crystal & symmetry & theory & result \\
\hline
GeSn$_4$C & Cm & PET-OMAD-S (machine-learned potential) & mean atomic volume 25.2 A^3/atom \\
AuNiO2 & R-3m & PBEsol+DMFT & maximum long-time d-shell magnetic moment in the paramagnetic phase 1.576 μB; largest instantaneous d-electron local moment 1.741 μB; m*/m$_{band}$ 4.120 \\